Crystal, System, Method, Remark, Core-level C 1s binding-energy shift (relative to C bonded to 3 H and Si in gaseous SiMe2(NMe2)2) [eV], Initial-state part of the C 1s shift (relative to C bonded to 3 H and Si in gaseous SiMe2(NMe2)2) [eV], Final-state (screening) part of the C 1s shift (relative to C bonded to 3 H and Si in gaseous SiMe2(NMe2)2) [eV]
"hydroxylated α-cristobalite SiO2(101) (single silanols, 4.9 OH/nm²)", "C atom (in C2H6Si; bonded to 3 H and Si; one of 2 alike) of the adsorbed product of the step O-SiMe2(NMe2)* + H → O-SiMe2* + HNMe2 (earlier: SiMe2(NMe2)2 binds at O-H and loses NMe2 as HNMe2), coverage 0.61 per nm²", r2SCAN ΔSCF on r2SCAN+rVV10 geometries, not checked against measurements; the product may have lower forms, 0.42, 0.95, -0.53